Simulation summary

Calculations on a (100) slab of tetragonal VTiC (I-4m2) (4.1 Å thick film) with r2SCAN yield a mean nearest-neighbour (NN) spacing of 2.011 Å, a geometric slab thickness excluding atomic radii of 2.419 Å and a closest atom–atom distance of 1.944 Å.
With PBEsol, we obtain for a neutral Pt-on-Mg antisite defect (Pt_Mg) in tetragonal Pt3Mg (I4/mmm) (supercell size: 32 atoms) a N(E) within ~0.4 eV of EF of 0.775 states/eV per atom.
Calculations on orthorhombic Bi2SnBa2 (Cmc2_1) with PET-MAD-S 1.6 (machine-learned potential) yield a bulk modulus B0 of 26 GPa.
Calculations on a Br atom occupying a N lattice site (Br_N) in cubic CuBC4N4 (P-43m) (1 in every 16 substituted) with MS0 (remark: doubtful) yield a calculated largest eigenvalue gap in the neighborhood of the Fermi level of 1.774 eV.
With r2SCAN+rVV10, we obtain for a Mg atom occupying a vanadium lattice site (Mg_V) in α-V2O5 (1 in every 8 substituted) (remark: doubtful: this method may have relaxed the cell to another structure than the given one) a ΔE_sub of 3.99 eV.
In experiments on bulk LuLaO3 (perovskite, Pnma), the optical gap is 5.6 eV. Calculations on a (11-20) slab of trigonal LuLaO3 (P3m1) (5.6 Å thick film) with HSE06@PBE yield a calculated band-gap energy of 4.04 eV.
Calculations on a neutral Rh vacancy in HfRh3B (Pm-3m) (35-atom cell) with r2SCAN+rVV10 yield a calculated HOMO-LUMO gap of 0.000 eV.
Calculations on a Mg atom occupying a Rh lattice site (Mg_Rh) (12-fold site) in hexagonal Al5Rh2 (P6_3/mmc) (1 in every 8 substituted) with vdW-DF2 (remark: doubtful: it includes the strain energy of another functional's geometry) yield a ΔE_sub of 3.36 eV.